Simulation summary

## hexagonal Ba₃RuN₃ in #176
r²SCAN+rVV10 results
enthalpy of formation: -0.72 eV per atom

## BaHg2 in P6/mmm
r2SCAN meta-GGA results
enthalpy of formation: -0.58 eV per atom

## ThGeSe in I4/mmm
r²SCAN+rVV10 results
enthalpy of formation: -1.47 eV per atom

## monoclinic Ba₂YTiO₅(OH) in #8
r2SCAN meta-GGA results
enthalpy of formation: -3.10 eV per atom

## rhombohedral ordered Ta₀.₅Nb₀.₅C in #166
r2SCAN meta-GGA results
enthalpy of formation: -0.67 eV per atom

## TlMgCl3 in P63/mmc
r²SCAN+rVV10 results
enthalpy of formation: -1.83 eV per atom

## orthorhombic AuSbO₄ in #65
r²SCAN+rVV10 results
enthalpy of formation: -0.88 eV per atom

## rhombohedral YI in #166
r²SCAN+rVV10 results
enthalpy of formation: -1.10 eV per atom

## cubic CaSnF₆ in #225
r²SCAN+rVV10 results
enthalpy of formation: -3.34 eV per atom

## cubic CaCdIn₆ in #225
GGA-PBEsol results
enthalpy of formation: -0.15 eV per atom

## orthorhombic PdB in #63
r2SCAN meta-GGA results
enthalpy of formation: -0.02 eV per atom

## rhombohedral Li₂Al₅H in #166
r2SCAN meta-GGA results
enthalpy of formation: -0.11 eV per atom